DFT results

hydrogen-occupied oxygen vacancy (one H) in a-In-Ga-Zn-O, metal atomic ratio In:Ga:Zn = 1:4:1, E_F = CBM, chemical-potential references ½O2, ½H2 | HSE06 (remark: a learned potential made the glass; not checked against measurements; some of its traps are shallow in r2SCAN, and may ionise in a larger cell) | root-mean-square deviation of the formation energy from its site average, charge -1: 0.41 eV
V_O in amorphous In-Zn-O (In:Zn = 1:3 at. ratio), sample-averaged, Fermi level at the conduction band minimum (n-type limit), ½O2 reference | HSE06 (remark: a learned potential made the glass; not checked against measurements) | formation energy at the most stable site in charge state +2: 1.70 eV | formation energy at the most stable site in charge state 0: 2.40 eV
reaction Rh(acac)(CO)2* + H* → Rh(CO)2* + Hacac* on Rh(211), Hacac: acetylacetone (enol), acac: acetylacetonate | optB88-vdW//rev-vdW-DF2 (remark: the same calculation in rev-vdW-DF2 missed its lab check) | E_TS − E_IS, with the reactants adsorbed separately as the initial state: 0.86 eV
4H-carborundum, As at the Si position adjacent to interstitial H, 4H polytype, charge +1, spin 1/2, on the quasi-cubic site of Si, about Cs symmetry, nucleus: Si with 4 C at 1.87 Å and 1 H at 1.94 Å, 3.26 Å from the atom with the most spin | r2SCAN on HSE06 geometries (remark: this charge is never the stable one; the isotropic part lacks core polarization) | Si-29 contact hyperfine constant: -44.6 MHz | anisotropic ²⁹Si hyperfine constant b (A∥ = a + 2b): -2.86 MHz
dissociative electron ionisation of an isolated CCl2I2 molecule giving neutral CCl2I, I⁺ and 2 outgoing electrons | CCSD(T)//ωB97X-D3(BJ) | thermochemical threshold at 0 K: 11.86 eV
isolated slab with 8 metal-atom layers built from bulk P21/c HfO2 in the (011) orientation, adsorbate density 3 H2O/37 Å² on each face | r2SCAN on r2SCAN+rVV10 geometries (remark: not checked against measurements) | energy above the monoclinic bulk (space group P21/c), with H2O referenced to the free molecule at 0 K: -68.1 meV per cation
Si(100)-(2×1), with one Cl on each dimer atom, etch step (*Ge)SiCl3 + HCl(g) → *GeH + SiCl4(g) (HCl breaking the last Si-Ge back bond; once the site has reacted with 2 Cl2; Ge in place of two of the site's Si neighbours), 1.18 nm² cell | transition-state theory on HSE06-D3(BJ)//r2SCAN+rVV10 (remark: r2SCAN+rVV10 missed its lab check on barriers; a higher saddle may lie on the way; a lower path may exist; includes the strain of a crowded layer; other bonds change too) | log10 of the rate per empty site in s⁻¹ for gas-phase reactant at 1 Torr crossing the barrier at 25 °C: -7.8 | log10 of the rate per empty site in s⁻¹ for gas-phase reactant at 1 Torr crossing the barrier at 250 °C: -3.1 | log10 of the rate per empty site in s⁻¹ for gas-phase reactant at 1 Torr crossing the barrier at 600 °C: -0.5
amorphous Al2O3 surface bearing 7.2 OH groups per nm², reaction Mo(CO)6 → Mo(CO)5* + CO at a full inhibitor layer of isopropanol (bound by iPrOH + OH* → C3H7O* + H2O; 3.6 per nm²), 1.11 nm² supercell, gas pressure 10 Pa | transition-state theory on ωB97M-V//r2SCAN+rVV10 (remark: not checked against measurements; a surface atom is drawn up, over an unknown barrier; from a constrained structure, not a true saddle; one patch of a glass that a learned potential made; the final products' energy is unknown; the slab has a lower form; with estimated vibrations) | base-10 logarithm of the per-site net rate in s⁻¹ at 150 °C, assuming no competing reactions: -49.6 | base-10 logarithm of the per-site net rate in s⁻¹ at 250 °C, assuming no competing reactions: -40.2 | base-10 logarithm of the per-site net rate in s⁻¹ at 350 °C, assuming no competing reactions: -33.7
a 2-atom Mo cluster on TiN(111), with a full layer of O in the places of the next N, unreacted with the surface | PBEsol (remark: the same calculation in r2SCAN+rVV10 missed its lab check; an idealized termination) | energy of the heaped or upright form less the flat-lying form: 0.61 eV
Si dangling bond with mixed back-bonding (two O, one Si) near SiO2-covered Si(111), 1.4 Å into the amorphous SiO2 from interface 1, total charge +1, reaction: Si-H + H on an anion → bare Si + H2 | HISS (remark: one path at one site in one model; the reactants have a lower arrangement; the same calculation in HSE06 missed its lab check) | E(initial) w.r.t. isolated neutral DB + gas-phase H2 + hole at E_VBM(Si): -1.17 eV
AlB2-type yttrium diboride (space group P6/mmm), r2SCAN-relaxed structure | HSE06 | specific Sharvin conductance, (0001) plane: 0.521 ×10¹⁵ S/m² | specific Sharvin conductance, (10-10) plane: 0.601 ×10¹⁵ S/m² | specific Sharvin conductance, (11-20) plane: 0.596 ×10¹⁵ S/m² | specific Sharvin conductance, (10-11) plane: 0.575 ×10¹⁵ S/m²
Ir2LaSi2 (space group I4/mmm), r2SCAN-relaxed structure | r2SCAN + Boltzmann transport with a constant mean free path (remark: this method missed its lab check; so anisotropic that a polycrystal's value can lie far from the mean) | ordinary Hall coefficient R_0 at 295 K in a weak field parallel to a (negative for electron-like carriers): 4.27 ×10⁻¹⁰ m³/C | low-field ordinary Hall coeff. (295 K, B ∥ c, n-type negative): 0.311 ×10⁻¹⁰ m³/C | ordinary Hall coefficient R_0 in the weak-field limit at 295 K, averaged over directions (negative for electron-like carriers): 2.95 ×10⁻¹⁰ m³/C
amorphous InZnO_x (In/Zn = 2/1), O atom (bonded to 3 In and 1 Zn at 2.05 to 2.24 Å), defect-free quenched configuration #1 | LAK on r2SCAN geometries (remark: such values missed their lab check; a learned potential made the glass) | ¹⁷O quadrupolar coupling constant C_Q: 2.95 MHz
polar dissociation of an isolated ZrF2(OH)2 molecule to ZrF2(OH)⁺ and OH⁻ by electron impact | PBE0-D3(BJ)//ωB97X-D3(BJ) (remark: not checked against measurements) | thermochemical threshold at 0 K: 11.09 eV
phosphosilicate glass with one P to eight Si (modelled as Si32P4O74), reaction P=O + NH3 → P(NH2)-OH of one molecule with one P=O bond, at one 1.45 Å bond picked as typical, with the attacked P bonded to 4 O, and the double bond's O to 1 P | r2SCAN on r2SCAN+rVV10 geometries (remark: barely checked against measurements; the glass is a bond-switching model; probably about 0.2 eV too low, to judge by coupled cluster on molecules) | TS energy (relative to the isolated molecule and bare glass): 1.64 eV | reaction barrier measured from the molecule's most stable state beside the bond: 1.85 eV
complex of one oxygen vacancy and 2 hydrogen atoms near the a-Al2O3/a-SiO2 interface, d_int = 1.2 Å (in a-Al2O3, from interface #1) | r2SCAN (remark: one site in one model; shallow levels aren't counted; the passivant doesn't stay bonded at the defect; a nearby site is lower; a lower state of another sort isn't counted; includes a wider rearrangement of the stack) | most stable defect charge state with the Fermi energy at the amorphous Al2O3 valence-band edge: 4 e | q(E_F = E_CBM), a-Al2O3: 0.00 e
an isolated pair of neutral Na and Os atoms, lowest electronic state found, head-on collision, by centre-of-mass energy | scalar-relativistic r2SCAN (remark: not checked against measurements; lacks spin-orbit coupling, which matters here) | closest-approach distance at 1 eV: 1.944 Å | closest-approach distance at 3 eV: 1.790 Å | closest-approach distance at 10 eV: 1.525 Å | closest-approach distance at 30 eV: 1.265 Å | closest-approach distance at 100 eV: 0.993 Å
the reaction Mo(PF3)6* → Mo(PF3)5* + PF3* on Si-terminated tetragonal MoSi2(112) | RPBE//rev-vdW-DF2 (remark: the reactant is unbound in this method, so this means little) | activation barrier relative to the adsorbed reactant: 1.63 eV
amorphous Ta2O5 surface bearing 4.7 OH groups per nm², reaction O-H* + MoO2Br2 → O-MoO2Br* + HBr, 1.27 nm² supercell, gas pressure 10 Pa | transition-state theory on HSE06-D3(BJ)//r2SCAN+rVV10 (remark: r2SCAN+rVV10 missed its lab check on sticking probabilities; a lower path may exist; one patch of a glass that a learned potential made; the product isn't quite the equation's; the slab has a lower form; with estimated vibrations) | common logarithm of the rate coefficient for the reverse process (per second) at 250 °C: 10.7
Ta4N5 (space group I4/m), interstitial Cu diffusion | r2SCAN | QTAIM (Bader) net atomic charge of Cu at the saddle point: 0.68 e | magnetic moment of Cu at the transition state: 0.0 μ_B | saddle-point relaxation volume: 14.0 Å³ | minimum Cu-N distance at the transition state: 1.89 Å
the transition state of the gas-phase reaction NH3 + cyclo[OSiH2OSiH2OSiH2OSiH2] → NH2SiH2OSiH2OSiH2OSiH2OH, singlet path; second reactant: a molecular model of a siloxane ring of four Si; surface modeled: silica | ωB97X-D3(BJ) | forming Si–N bond length: 1.86 Å | Mayer bond order of the developing silicon–nitrogen bond: 0.82
3C-gallium monophosphide, interstitial Si diffusion, path: the lowest for long-range travel, charge 0 | r2SCAN (remark: a rival form or path lies close; not checked against measurements) | migration volume ΔV_m = ∂E_m/∂P: -5.7 Å³ | biaxial strain sensitivity of the activation energy for migration, (001) plane, tension positive, signed minimum over orientations: 19 meV/% | dE_m/dε for in-plane biaxial strain, (001) plane (ε > 0 in tension, max. over orientations): 71 meV/% | min. dE_m/dε over orientations (uniaxial stress ∥ [110], tensile ε > 0): -5 meV/% | maximum strain derivative of the migration barrier over orientations, uniaxial stress along [110] (tensile strain positive): 53 meV/%
adsorbed OH on CH3-terminated amorphous SiO2, with 4.1 CH3 per nm² bonded to surface Si, coverage 0.69 per nm², reacted: its O on 1 Si, CH3 came loose from the slab, and in the surface 1 Si-C bond opened | HSE06-D3//r2SCAN+rVV10 (remark: not checked against measurements; one small patch, and a learned potential made the glass; other products may be lower) | ΔE_ads, reactive, from the gas phase (exothermic < 0): -2.35 eV
the reactant complex of the gas-phase reaction Al(CH3CH(CH3)O)(CH3)2 + cyclo[NHSiH2NHSiH2] → Al(cyclo[NSiH2NHSiH2])(CH3)2 + CH3CH(CH3)OH, singlet; second reactant: a molecular model of a silazane ring of two Si; surface modeled: silicon nitride | ωB97X-D3(BJ) (remark: a structure keeps a stray imaginary mode) | S − ΣS(free reactants) at 298 K, 1 bar: -196.9 J/(mol K)